First-principles data

According to hybrid DFT (HSE06), the (Ge_Zr–C_O) defect complex in m-ZrO2 (charge -1, spin 1/2, on the O site with 4 Zr at a mean 2.21 Å, about C1 symmetry, nucleus: Zr with 6 O at 2.05 to 2.30 Å and 1 C at 2.37 Å, 2.37 Å from the atom with the most spin) (remark: this charge is never the stable one) has a f-projected spin magnetization within the atom's PAW sphere of 0.001 electrons.
At the hybrid DFT (HSE06) level, C on O's site next to Zr on Hf's site in monoclinic HfO2 (P21/c) (charge -1, spin 1/2, on the O site with 4 Hf at a mean 2.20 Å, about C1 symmetry, nucleus: Zr with 6 O at 2.06 to 2.30 Å and 1 C at 2.18 Å, part of the defect, 2.18 Å from the atom with the most spin) (remark: this charge is never the stable one) shows a f-projected spin magnetization within the atom's PAW sphere of 0.002 electrons.